Formula & Space group & System & Method & Result \\
\hline
Ti$_9$B$_4$C$_7$ & R-3m & dilute Cu impurity & r2SCAN & copper heat of solution 1.79 eV; solution energy of Cu at the solubility limit 1.79 eV; Cu-induced volume change per dopant atom 9.4 Å^3; heat of solution at saturation minus that from the element 0.00 eV \\
TaW$_3$ & Pm-3n & dilute Cu impurity & r2SCAN & copper heat of solution 0.20 eV; solution energy of Cu at the solubility limit 0.20 eV; Cu-induced volume change per dopant atom -6.9 Å^3; heat of solution at saturation minus that from the element 0.00 eV \\
VMnCo$_2$ & Fm-3m & dilute Cu impurity & r2SCAN & copper heat of solution 0.58 eV; solution energy of Cu at the solubility limit 0.58 eV; Cu-induced volume change per dopant atom -2.5 Å^3; heat of solution at saturation minus that from the element 0.00 eV \\
Zr$_4$MoC$_5$ & I4/m & dilute Cu impurity & r2SCAN & copper heat of solution 1.64 eV; solution energy of Cu at the solubility limit 1.64 eV; Cu-induced volume change per dopant atom 8.1 Å^3; heat of solution at saturation minus that from the element 0.00 eV \\
CrW2N3 & Cmcm & dilute Cu solute & r2SCAN & copper heat of solution 0.06 eV; solution energy of Cu at the solubility limit 0.06 eV; Cu-induced volume change per dopant atom -0.5 Å^3; heat of solution at saturation minus that from the element 0.00 eV \\
Re$_3$B$_4$ & P6$_3$/mmc & dilute Cu impurity & r2SCAN & copper heat of solution 1.79 eV; solution energy of Cu at the solubility limit 1.79 eV; Cu-induced volume change per dopant atom -0.3 Å^3 \\
Zr$_2$NbC$_3$ & Immm & dilute Cu impurity & r2SCAN & copper heat of solution 2.67 eV; solution energy of Cu at the solubility limit 2.67 eV; Cu-induced volume change per dopant atom 9.0 Å^3; heat of solution at saturation minus that from the element 0.00 eV \\
MoCoB & Pnma & dilute Cu impurity & r2SCAN & copper heat of solution 0.89 eV; solution energy of Cu at the solubility limit 0.89 eV; Cu-induced volume change per dopant atom 1.5 Å^3; heat of solution at saturation minus that from the element 0.00 eV \\
Ti$_4$WC$_5$ & P6$_3$/mmc & dilute Cu impurity & r2SCAN & copper heat of solution 3.33 eV; solution energy of Cu at the solubility limit 3.33 eV; Cu-induced volume change per dopant atom 9.1 Å^3; heat of solution at saturation minus that from the element 0.00 eV \\
Zr5Al2C3 & R-3m & dilute Cu solute & r2SCAN & copper heat of solution 0.60 eV; solution energy of Cu at the solubility limit 1.11 eV; Cu-induced volume change per dopant atom -1.6 Å^3; heat of solution at saturation minus that from the element 0.51 eV \\
Zr$_3$Ta$_8$C$_7$ & P-3m1 & dilute Cu impurity & r2SCAN & copper heat of solution 3.07 eV; solution energy of Cu at the solubility limit 3.10 eV; Cu-induced volume change per dopant atom 8.3 Å^3; heat of solution at saturation minus that from the element 0.04 eV \\
Sc$_3$Ti$_3$N$_5$ & P2$_1$/m & dilute Cu impurity & r2SCAN & copper heat of solution 3.23 eV; solution energy of Cu at the solubility limit 3.30 eV; Cu-induced volume change per dopant atom 11.3 Å^3; heat of solution at saturation minus that from the element 0.07 eV \\
Zr4CAs & Cmc21 & dilute Cu solute & r2SCAN & copper heat of solution -0.62 eV; solution energy of Cu at the solubility limit -0.27 eV; Cu-induced volume change per dopant atom -0.2 Å^3; heat of solution at saturation minus that from the element 0.36 eV \\
Hf5Os6Ga2 & I4/mmm & dilute Cu solute & PBEsol & copper heat of solution 0.89 eV; solution energy of Cu at the solubility limit 0.93 eV; Cu-induced volume change per dopant atom -2.2 Å^3; heat of solution at saturation minus that from the element 0.04 eV \\
PaB$_2$C & Pmma & dilute Cu impurity & r2SCAN & copper heat of solution 2.18 eV; solution energy of Cu at the solubility limit 2.18 eV; Cu-induced volume change per dopant atom 8.8 Å^3; heat of solution at saturation minus that from the element 0.00 eV \\
TiWB$_2$ & Cmcm & dilute Cu impurity & r2SCAN & copper heat of solution 1.54 eV; solution energy of Cu at the solubility limit 1.54 eV; Cu-induced volume change per dopant atom -2.1 Å^3; heat of solution at saturation minus that from the element 0.00 eV \\
LaB$_2$C$_2$ & P4/mbm & dilute Cu impurity & r2SCAN & copper heat of solution 2.44 eV; solution energy of Cu at the solubility limit 2.46 eV; Cu-induced volume change per dopant atom 13.2 Å^3; heat of solution at saturation minus that from the element 0.02 eV \\
Mg$_2$Sc$_2$Zr$_6$C$_3$N$_7$ & Cmmm & dilute Cu impurity & LDA & copper heat of solution 2.95 eV; solution energy of Cu at the solubility limit 3.19 eV; Cu-induced volume change per dopant atom 10.2 Å^3; heat of solution at saturation minus that from the element 0.24 eV \\
Mo3Re2C & P4132 & dilute Cu solute & r2SCAN & copper heat of solution 0.21 eV; solution energy of Cu at the solubility limit 0.21 eV; Cu-induced volume change per dopant atom -3.3 Å^3; heat of solution at saturation minus that from the element 0.00 eV \\
Ti$_7$C$_6$ & R-3 & dilute Cu impurity & r2SCAN & copper heat of solution 2.92 eV; solution energy of Cu at the solubility limit 2.94 eV; Cu-induced volume change per dopant atom 8.9 Å^3; heat of solution at saturation minus that from the element 0.02 eV \\
TaCrB2 & Cmcm & dilute Cu solute & r2SCAN & copper heat of solution 1.56 eV; solution energy of Cu at the solubility limit 1.56 eV; Cu-induced volume change per dopant atom 1.1 Å^3; heat of solution at saturation minus that from the element 0.00 eV \\
Ti3WC4 & P63/mmc & dilute Cu solute & r2SCAN & copper heat of solution 3.59 eV; solution energy of Cu at the solubility limit 3.59 eV; Cu-induced volume change per dopant atom 8.9 Å^3; heat of solution at saturation minus that from the element 0.00 eV \\
W$_4$Co$_4$B$_3$C & Pm & dilute Cu impurity & r2SCAN & copper heat of solution 1.05 eV; solution energy of Cu at the solubility limit 1.05 eV; Cu-induced volume change per dopant atom 8.4 Å^3; heat of solution at saturation minus that from the element 0.00 eV \\
HfMoSi & Pnma & dilute Cu solute & r2SCAN & copper heat of solution -0.01 eV; solution energy of Cu at the solubility limit 0.13 eV; Cu-induced volume change per dopant atom 0.4 Å^3; heat of solution at saturation minus that from the element 0.14 eV \\